Calculations on ScTiSi (0 0 1) [P4/nmm] (14.3 Å film) with WC (remark: doubtful: it includes the strain energy of another functional's geometry) yield a surface energy σ of 1.10 J/m^2.
Calculations on the (11-20) surface of ScIn2AlN4 [R3m] (7.9 Å film) with GGA-PBEsol yield a surface energy σ of 2.06 J/m^2.
With PET-MAD-S 1.6 (machine-learned potential), we obtain for LaSc2Ga4 (1 0 0) [Immm] (6.1 Å film) a surface energy σ of 1.34 J/m^2.
Calculations on TaNiCu (11-20) [P-6m2] (8.3 Å film) with rMS-RPBEl (remark: doubtful: it includes the strain energy of another functional's geometry) yield a surface energy σ of 2.53 J/m^2.